Simulation summary

Formula & System & Functional & Remark & Standard deviation over sites of the vertical level above valence band (charge +1 to 0) [eV] \\
\hline
a-Al$_2$SiO$_5$ & hafnium substituting for aluminum & HSE06 hybrid DFT & this method missed its lab check; a learned potential made the glass; HSE06 spreads holes too much in silica; only 2 of 6 sites gave a value & 0.35 \\